lithium niobate [I4/mcm] was studied in r²SCAN, where its magnetic moment equals 0.0 μB per atom. Within HSE, ScCu3S3 [R-3] is found to have a magnetic moment of 0.0 μB per atom. Ta3ScS6 [P6_322] was studied in r²SCAN, where its magnetic moment equals 0.0 μB per atom. BaPd3Si2 [Imma] was studied in r²SCAN, where its magnetic moment equals 0.0 μB per atom. Cr2ReO6 [P42/mnm] was studied in r²SCAN, where its magnetic moment equals 0.8 μB per atom. BaNaH3 [Pm-3m] was studied in r²SCAN, where its magnetic moment equals 0.0 μB per atom. Within GGA-PBE, Co3Y2 [Immm] is found to have a magnetic moment of 0.0 μB per atom. Within r²SCAN, Pt2MgGd [Fm-3m] is found to have a magnetic moment of 1.8 μB per atom. Y7Cs3Se12 [Pnnm] was studied in r2SCAN+rVV10, where its magnetic moment equals 0.0 μB per atom. AlAgSiO4 [I-4] was studied in GGA-PBE, where its magnetic moment equals 0.0 μB per atom. Within r²SCAN, BaCdCO3F2 [P6_3/mmc] is found to have a magnetic moment of 0.0 μB per atom. PdLi6I8 [Fm-3m] was studied in r²SCAN, where its magnetic moment equals 0.0 μB per atom. Al2LaNa3P4 [Cm] was studied in r²SCAN, where its magnetic moment equals 0.0 μB per atom. Within r²SCAN, NiBaSe2 [P4/nmm] is found to have a magnetic moment of 0.0 μB per atom. IrCrScO6 [P-31c] was studied in r²SCAN, where its magnetic moment equals 0.0 μB per atom. Within r2SCAN+U, AlFeBaO4 [P6_3] is found to have a magnetic moment of 0.0 μB per atom.